Calculated properties

Ca₂IrB (R3m, No. 160), Ga substitutional on B (GaB), substitution level 1/13; r2SCAN+SOC (remark: doubtful: it includes the strain energy of another functional's geometry); ΔE_sub: -0.49 eV
spinel TiS₂, Ta substitutional on Ti (TaTi), substitution level 1/16; DFT-LDA (remark: doubtful: it includes the strain energy of another functional's geometry); ΔE_sub: 0.52 eV
phenacite-type Ge₃N₄, Pt substitutional on Ge (PtGe), substitution level 1/12; DFT-LDA (remark: doubtful: it includes the strain energy of another functional's geometry); ΔE_sub: 4.78 eV
Ca₂PdCuP₂ (P-6m2, No. 187), Mg substitutional on Ca (MgCa), substitution level 1/18; DFT-LDA (remark: doubtful: it includes the strain energy of another functional's geometry); ΔE_sub: 1.65 eV
AgH3NBr (P21/m), P substituting for N, 1 in 12; r2SCAN meta-GGA; ΔE_sub: 1.34 eV
Na₃Sn₂F₆Cl (R-3c, No. 167), Bi substitutional on Sn (BiSn), substitution level 1/4; r2SCAN meta-GGA; ΔE_sub: 1.77 eV
anatase TiO₂, Gd substitutional on Ti (GdTi), substitution level 1/10; SevenNet-l3i5 (machine-learned potential); ΔE_sub: 1.50 eV
Cd₇S₂Se₃Te₂ (Cm, No. 8), Sb substitutional on Te (SbTe) (site 2 of 2), substitution level 1/6; AM05 (remark: doubtful: it includes the strain energy of another functional's geometry); ΔE_sub: 1.41 eV
CaY2Se4 (P2/m), P substituting for Se (5-fold site), 1 in 16; MACE-MPA-0 (machine-learned potential); ΔE_sub: 1.70 eV
Y₅Ge₃ (P6₃/mcm, No. 193), Ag substitutional on Ge (AgGe), substitution level 1/12; DFT (PBEsol); ΔE_sub: 2.20 eV
Zr2Ti2VN5 (R-3m), Na substituting for Zr, 1 in 8; DFT (PBEsol) (remark: doubtful: the cells may differ in a second way, such as a distortion that only some of them made, so their differences needn't come from the stated change); ΔE_sub: 2.37 eV
Y₂IrRh₃Ge₄ (C222, No. 21), Bi substitutional on Ge (BiGe) (next to 1 Ge and 4 Rh), substitution level 1/12; TM (remark: doubtful: it includes the strain energy of another functional's geometry); ΔE_sub: 2.09 eV